According to transition-state theory on optB88-vdW//r2SCAN+rVV10, the reaction O-[C3H9Si]* + ZrCl4 → O-ZrCl3* + [C3H9Si]Cl at a full inhibitor layer of (dimethylamino)trimethylsilane (bound by SiMe3(NMe2) + H* → SiC3H9* + C2H7N; 2.5 per nm²), less one molecule per cell, on amorphous HfO2 film surface with an areal OH density of 6.7/nm² (surface cell area 1.19 nm², p = 10 Pa) (remark: not checked against measurements; one patch of a glass that a learned potential made; with estimated vibrations) has a log10 of the first-order rate constant for reaction of the adsorbed species, in s⁻¹, at 250 °C of -7.9.
At the transition-state theory on optB88-vdW//r2SCAN+rVV10 level, the reaction RuCpEt(CO)2 → Ru(C5H5)Et(CO)* + CO* (RuCpEt(CO)2 = dicarbonyl(cyclopentadienyl)(ethyl)ruthenium) on bare TiN(100) (1.16 nm² cell, gas at 10 Pa) (remark: r2SCAN+rVV10 missed its lab check on sticking probabilities; with estimated vibrations) shows a log10 of the first-order rate constant for reaction of the adsorbed species, in s⁻¹, at 250 °C of 3.8.
At the transition-state theory on optB88-vdW//r2SCAN+rVV10 level, the reaction HfCp(OMe)3 → C8H13HfO3* + H* (by C-H scission; HfCp(OMe)3 = (cyclopentadienyl)trimethoxohafnium) at a full inhibitor layer of aniline (bound by aniline → C6H6N* + ½ H2; 2.7 per nm²) on pristine W(110) (surface cell area 1.48 nm², p = 10 Pa) (remark: not checked against measurements; with estimated vibrations) shows a log10 of the first-order rate constant for reaction of the adsorbed species, in s⁻¹, at 250 °C of -3.3.
At the transition-state theory on rev-vdW-DF2//r2SCAN+rVV10 level, the reaction O-H* + Ru(tmm)(CO)3 → O-Ru(CO)3(tmm·H)* (Ru(tmm)(CO)3 = tricarbonyl(trimethylenemethane)ruthenium) at a full inhibitor layer of benzoic acid (bound by PhCOOH + OH* → C7H5O2* + H2O; 3.4 per nm²), less one molecule per cell, on amorphous SiO2 film surface with an areal OH density of 4.1/nm² (surface cell area 1.45 nm², p = 10 Pa) (remark: not checked against measurements; one patch of a glass that a learned potential made; the slab has a lower form; with estimated vibrations) shows a log10 of the first-order rate constant for reaction of the adsorbed species, in s⁻¹, at 250 °C of -7.3.